Simulation summary

## α-quartz SiO2 [P3221], C on Si's site next to interstitial Na
r²SCAN results
remark: the host may rearrange around C_Si–Na_i(-1); C_Si–Na_i can rearrange into a lower defect; the host may rearrange around Na_i(-1)
binding energy (positive if they attract) (C_Si(0) + Na_i(-1) → C_Si–Na_i(-1)): 2.19 eV

## ilmenite-type ZnGeO3 [R-3], (0001) surface, ending in Zn over 3 O, from the bulk band edges
r²SCAN results
electron affinity: 3.5 eV

## rhombohedral ordered CdTe<sub>0.75</sub>Se<sub>0.25</sub> [R3m], missing Cd atom, site 3a at 0 0 0.49
r²SCAN+rVV10 with HSE06 band edges results
unpaired electrons (charge 0): 0.00
unpaired electrons (charge -1): 1
unpaired electrons (charge -2): 0.00

## NdRh2Si2(1 0 3) [I4/mmm], outermost layer Rh, subsurface Si
r²SCAN results
tensile surface stress averaged over directions: 0.1 N/m

## tetragonal ZrFe<sub>4</sub>Al<sub>8</sub> [I4/mmm], (101) slab, outermost layer Al, subsurface ZrFe<sub>2</sub>Al<sub>2</sub>
r²SCAN results
work function: 4.2 eV

## LaTiF7 [P21/c], (10-1) surface, ending in La over 2 F, from the bulk band edges
HSE06 results
electron affinity: 4.0 eV

## 2H-CuInO<sub>2</sub> [P6<sub>3</sub>/mmc], (10-12) slab, outermost layer O, subsurface CuO, from the bulk band edges
r²SCAN results
electron affinity: 4.3 eV

## tetragonal CuI [P4/nmm]
r²SCAN+rVV10 results
layer thickness between outermost nuclei: 3.41 Å
layer strain when freed: -0.4 %
layer spacing in the crystal: 6.35 Å
shortest contact between layers: 4.13 Å

## orthorhombic ordered Ga<sub>0.5</sub>Al<sub>0.5</sub>N [Pmc2<sub>1</sub>], N-on-Ga antisite
r²SCAN with HSE06 band edges results
unpaired electrons (charge +2): 0.00
unpaired electrons (charge +1): 1
unpaired electrons (charge 0): 0.00
unpaired electrons (charge -1): 1
unpaired electrons (charge -2): 0.00

## orthorhombic CsHoZnTe<sub>3</sub> [Cmcm], Al at the Zn position
r²SCAN+rVV10 with HSE06 band edges results
remark: 4f levels left out
transition level above valence band (+1/-1): 1.90 eV
transition level below conduction band (+1/-1): 0.18 eV

## MnFe4B2P [I4/mcm], (110) surface, ending in 2 Fe over Mn2P2 and, on the other side, ending in B over Fe4B2
r²SCAN results
mean surface energy: 2.27 J/m²
mean tensile surface stress averaged over directions: 3.3 N/m

## sulvanite Cu<sub>3</sub>NbS<sub>4</sub>, Cl at the S position
HSE06 results
transition level above valence band (+1/0): 1.59 eV
transition level below conduction band (+1/0): 1.04 eV

## rhombohedral Mn<sub>3</sub>PS<sub>8</sub> [R-3m]
r²SCAN+rVV10 results
exfoliation energy: 18.8 meV/Å²
exfoliation energy: 60 meV/atom
exfoliation energy from a better stacking: 20.0 meV/Å²
layer ionisation energy: 5.71 eV

## monoclinic Cs<sub>3</sub>Tb<sub>2</sub>DyS<sub>6</sub> [C2/m], Mg at the Tb position
r²SCAN+rVV10 with HSE06 band edges results
emission width at 300 K (electron capture at charge 0): 0.50 eV

## ZnO, vacancy-Cl pair (v<sub>Zn</sub>–Cl<sub>O</sub>)
HSE06 results
transition level above valence band (+1/0): 0.41 eV
transition level below conduction band (+1/0): 2.12 eV
transition level above valence band (0/-1): 0.77 eV
transition level below conduction band (0/-1): 1.76 eV

## LaMoO4F [C2/m], (110) surface, ending in half a plane of O over half a plane of O and Mo, from the bulk band edges
HSE06 results
ionization energy: 9.5 eV

## L-SbOF, (001) slab, outermost layer Sb, subsurface O, from the bulk band edges
r²SCAN+rVV10 results
ionization energy: 5.2 eV

## rhombohedral LiTaF<sub>6</sub> [R-3], (10-14) slab, outermost layer half a plane of F, subsurface half a plane of F and LiTaF<sub>2</sub>, from the bulk band edges
r²SCAN results
electron affinity: 3.8 eV

## BaYCuSe3 [Cmcm], Se vacancy, site 8f at 0 0.36 0.56, in the growth that favours it most
r²SCAN+rVV10 with HSE06 band edges results
remark: further charges may be stable
formation energy with Fermi level in mid gap: 2.60 eV

## monoclinic HfO2 [P21/c], interstitial N
HSE06 results
remark: N_i can rearrange into a lower defect
transition level above valence band (0/-1): 2.57 eV
transition level below conduction band (0/-1): 3.12 eV

## monoclinic Hf<sub>2</sub>TiS<sub>6</sub> [C2/m], missing Hf atom
HSE06 results
transition level above valence band (0/-2): 0.96 eV
transition level below conduction band (0/-2): 0.35 eV
transition level above valence band (-2/-4): 1.31 eV
transition level below conduction band (-2/-4): 0.00 eV

## rock-salt SrO, native Sr interstitial, in the growth that favours it most
r²SCAN with HSE06 band edges results
remark: further charges may be stable
formation energy with Fermi level in mid gap: 3.69 eV

## triclinic ordered NiGe<sub>0.125</sub>Si<sub>0.875</sub> [P-1], (010) slab, outermost layer Ni, subsurface Si, Ni, Si and Ge
r²SCAN results
work function: 4.8 eV

## orthorhombic ordered Mg<sub>0.5</sub>Zn<sub>0.5</sub>O [Pmc2<sub>1</sub>], (100) slab, outermost layer ZnO, subsurface MgO, from the bulk band edges
r²SCAN results
ionization energy: 6.8 eV